## trigonal MoW₂O₉ [P3̄m1]
PBE results
formation energy: -2.0 eV/atom

## (112̄0)-oriented rhombohedral AlTlSSe surface [R3m], 7.3-Å-thick slab
PET-OMAD-S (machine-learned potential) results
surface energy: 0.2 J/m2

## delta′-niobium nitride, sulfur at the nitrogen position, 1-in-18 replacement
PW91 results
density of states within about 0.4 eV of the Fermi level: 0.235 states/eV per atom

## GaTe, neutral Te vacancy in a sheet, 36-atom cell
HSE06 results
remark: doubtful
electron affinity: 4.5 eV

## (010)-oriented orthorhombic zinc monoantimonide surface, 11.5-Å-thick slab
PBE0@PBE results
electron affinity: 3.6 eV

## rhombohedral Li₂PNO₆ [R32]
r2SCAN results
remark: doubtful: it includes the strain energy of another functional's geometry
formation energy: -1.6 eV/atom

## Mn3Si [Fm-3m], (110) surface, 7.9 Å film
r2SCAN results
remark: doubtful
work function: 4.6 eV

## (001)-oriented tetragonal germanium surface [P4₃2₁2], 10.5-Å-thick slab passivated with hydrogen
r2SCAN results
electron affinity: 3.8 eV

## rhombohedral In₆GaP₇ [R3m]
PBEsol results
lattice constant a: 4.114 Å
lattice constant c: 70.59 Å

## (010)-oriented orthorhombic Sc₂InN₃ surface [Immm], 4.5-Å-thick slab
LDA results
electron affinity: 3.1 eV

## VO2, (001) film, about 7 Å thick, with Nb for the outermost V
LDA results
work function: 4.5 eV

## (001)-oriented orthorhombic Sn₄Pt surface [Ccce], 9.6-Å-thick slab
PBE results
surface energy: 0.6 J/m2